At the r²SCAN+U level, Li4NiRhO6 [C2] shows a dNN(Ni–O) of 1.89 Å, a dNN(Rh–O) of 1.94 Å and a dNN(Li–O) of 2.02 Å.
According to r2SCAN, rhombohedral AgZr₂(PO₄)₃ [#167] has a dNN(P–O) of 1.53 Å, a dNN(Zr–O) of 2.05 Å and a dNN(Ag–O) of 2.58 Å.
According to r2SCAN, orthorhombic BaSrRh₂In₄ [#38] has a dNN(Rh–In) of 2.77 Å, a dNN(Ba–Rh) of 3.00 Å and a dNN(Sr–Rh) of 3.04 Å.
At the r2SCAN level, tetragonal Zr₄FeRu₃ [#123] shows a dNN(Zr–Fe) of 2.78 Å and a dNN(Zr–Ru) of 2.81 Å.
At the r²SCAN+rVV10 level, Sn5SbSe4 [I4/m] shows a dNN(Sn–Se) of 2.90 Å and a dNN(Sn–Sb) of 2.98 Å.
At the r²SCAN+rVV10 level, In5Cl4F3 [C2/m] shows a dNN(In–F) of 2.11 Å and a dNN(In–Cl) of 2.43 Å.
At the r2SCAN level, monoclinic Co₇Pt₃ [#12] shows a nearest-neighbour Co–Co distance of 2.52 Å and a dNN(Co–Pt) of 2.53 Å.
According to r2SCAN, rhombohedral Ca₂InRh₃O₈ [#160] has a dNN(Rh–O) of 2.02 Å, a dNN(In–O) of 2.06 Å and a dNN(Ca–O) of 2.16 Å.
At the r2SCAN level, hexagonal Ca₆RhAu₂ [#189] shows a dNN(Ca–Rh) of 2.95 Å and a dNN(Ca–Au) of 3.09 Å.
According to r2SCAN, hexagonal Ta₆NiSn₂ [#189] has a dNN(Ta–Ni) of 2.48 Å and a dNN(Ta–Sn) of 2.85 Å.
At the r2SCAN level, hexagonal Y₂(SeO₃)₃ [#176] shows a dNN(Se–O) of 1.68 Å and a dNN(Y–O) of 2.18 Å.
According to r2SCAN, rhombohedral AgAu₃Zn₄ [#166] has a dNN(Au–Zn) of 2.68 Å and a dNN(Ag–Zn) of 2.74 Å.
According to r²SCAN+rVV10, MgCdTe2 [P3m1] has a dNN(Cd–Te) of 2.75 Å and a dNN(Mg–Te) of 2.80 Å.
According to r2SCAN, Y2(SO4)3 [C2/c] has a dNN(S–O) of 1.46 Å and a dNN(Y–O) of 2.23 Å.
At the r²SCAN+rVV10 level, monoclinic TlIn₃Br₈ [#12] shows a dNN(In–Br) of 2.52 Å and a dNN(Tl–Br) of 3.35 Å.
According to r2SCAN, Ag3Au2In2 [C2/m] has a nearest-neighbour Ag–Ag distance of 2.86 Å, a dNN(Ag–In) of 2.91 Å and a dNN(Au–In) of 2.93 Å.
At the r2SCAN level, tetragonal TiRh₆Ge [#123] shows a dNN(Rh–Ge) of 2.69 Å, a nearest-neighbour Rh–Rh distance of 2.69 Å and a dNN(Ti–Rh) of 2.70 Å.
According to r²SCAN+rVV10, monoclinic CH₇N₇O₄ [#7] has a dNN(H–N) of 1.01 Å, a dNN(O–N) of 1.22 Å, a dNN(C–N) of 1.32 Å and a nearest-neighbour N–N distance of 1.36 Å.
According to r2SCAN, cubic ScCuAuAl [#216] has a dNN(Cu–Al) of 2.76 Å, a dNN(Sc–Au) of 2.76 Å and a dNN(Sc–Cu) of 2.76 Å.
According to r²SCAN+rVV10, orthorhombic BaAgNpSe₃ [#63] has a dNN(Ag–Se) of 2.63 Å, a dNN(Np–Se) of 2.95 Å and a dNN(Ba–Se) of 3.22 Å.
At the r2SCAN level, tetragonal TaAu₈ [#139] shows a dNN(Ta–Au) of 2.84 Å and a nearest-neighbour Au–Au distance of 2.86 Å.
At the r²SCAN+U level, RbTl2VF6 [P21/c] shows a dNN(V–F) of 1.93 Å, a dNN(Tl–F) of 2.64 Å and a dNN(Rb–F) of 2.73 Å.
At the r²SCAN+U level, monoclinic Ag₃PuCl₂F₆ [#12] shows a dNN(Pu–F) of 2.07 Å, a dNN(Ag–Cl) of 2.46 Å and a dNN(Ag–F) of 2.51 Å.
At the r²SCAN+rVV10 level, monoclinic BiP [#12] shows a nearest-neighbour P–P distance of 2.21 Å and a dNN(Bi–P) of 2.69 Å.
At the r2SCAN level, hexagonal PrPtSn [#189] shows a dNN(Pt–Sn) of 2.83 Å and a dNN(Pr–Pt) of 3.11 Å.
At the r2SCAN level, orthorhombic SrCaPd₂Al₄ [#38] shows a dNN(Pd–Al) of 2.54 Å, a dNN(Ca–Pd) of 2.97 Å and a dNN(Sr–Pd) of 2.98 Å.
At the r2SCAN level, hexagonal CrMn₂ [#194] shows a nearest-neighbour Mn–Mn distance of 2.43 Å and a dNN(Cr–Mn) of 2.87 Å.
At the r2SCAN level, tetragonal Ca₄In₂N [#141] shows a dNN(Ca–N) of 2.35 Å and a nearest-neighbour In–In distance of 3.17 Å.
At the r2SCAN level, Ag3Au4Al [P4/mmm] shows a dNN(Au–Al) of 2.68 Å and a dNN(Ag–Au) of 2.89 Å.
According to r2SCAN, tetragonal Nb₂RuPd [#123] has a dNN(Nb–Pd) of 2.80 Å and a dNN(Nb–Ru) of 2.80 Å.
According to r2SCAN, cubic YRu₄Sb₁₂ [#204] has a dNN(Ru–Sb) of 2.62 Å and a dNN(Y–Sb) of 3.49 Å.
According to r2SCAN, NdCo5P3 [Pnma] has a dNN(Co–P) of 2.13 Å and a dNN(Nd–P) of 2.84 Å.